Simulation summary

| Compound | Space group | System | Method | κ_l,avg (grain size 20 nm, 300 K, MLIP-BTE) [W/m-K] |
|---|---|---|---|---|
| MgS | F-43m | temperature: 300, grain: 20 | Boltzmann equation in PET-MAD, on a structure that the potential relaxed and DFT didn't | 10.73 |